Q: What does r²SCANh give for monoclinic RbSnInBr4Cl2 in C2?
A: The computed direct band gap is 3.412 eV.